formula; space group; system; functional; result
Be2AlPN4; Pmn2_1; -; r2SCAN+rVV10; mean atomic volume 8.4 Å3/atom
Hf2TeSe; P-6m2; -; r2SCAN; "ρ 10.97 g cm⁻³; energy above the lowest-energy combination of other phases 51 meV per atom; cohesive energy per atom 5.40 eV/atom; density of states at the Fermi energy 0.08 per eV per atom"
TaRe2C2; R-3m; -; r2SCAN; mean atomic volume 11.5 Å3/atom
V3Tc4Mn; Im-3m; (100) surface; r2SCAN+rVV10; surface formation energy 3.42 J m⁻²